{"compound": "ordered GaP0.8Sb0.2", "space_group": "I-4m2, #119", "method": "HISS", "theoretical VBM–CBM gap [eV]": 1.72}